DFT results

Within r²SCAN+rVV10, Cs2HfCl2F4 (C2/m) is found to have an energy of formation of -3.28 eV per atom.
Within DFT-r2SCAN, BaAg8As4 (I4/m) is found to have an energy of formation of -0.15 eV per atom.
Within DFT-r2SCAN, AlNiMg2La (P4/mmm, No. 123) is found to have an energy of formation of -0.27 eV per atom.
CdAg2Mg (Fm-3m, No. 225) was studied in DFT-r2SCAN, where its energy of formation equals -0.15 eV per atom.
Within DFT-r2SCAN, Ga3Rh2Ti3 (P-62m, No. 189) is found to have an energy of formation of -0.67 eV per atom.
Within DFT-r2SCAN, Sc4PdCu2Al (R-3m) is found to have an energy of formation of -0.48 eV per atom.
Mn2Li12O9 (P1, No. 1) was studied in r²SCAN+U, where its energy of formation equals -1.99 eV per atom.
AuPt2Ca4 (R-3m, No. 166) was studied in DFT-r2SCAN, where its energy of formation equals -0.85 eV per atom.
C12H6N4O2S (P-1, No. 2) was studied in r²SCAN+rVV10, where its energy of formation equals -0.03 eV per atom.
Co5Si (Cmmm, No. 65) was studied in DFT-r2SCAN, where its energy of formation equals -0.14 eV per atom.
Within DFT-r2SCAN, Ir2SrAs2 (I4/mmm, No. 139) is found to have an energy of formation of -0.60 eV per atom.
K3Pd2O4 (Cmcm) was studied in DFT-r2SCAN, where its energy of formation equals -1.16 eV per atom.
IrTi2Hf (Immm, No. 71) was studied in DFT-r2SCAN, where its energy of formation equals -0.59 eV per atom.
CuHf2N (Cmcm, No. 63) was studied in DFT-r2SCAN, where its energy of formation equals -1.05 eV per atom.
Within DFT-r2SCAN, TiNbRu2 (Fm-3m) is found to have an energy of formation of -0.53 eV per atom.
Within DFT-r2SCAN, Ru3CoAs8 (P2/m, No. 10) is found to have an energy of formation of -0.39 eV per atom.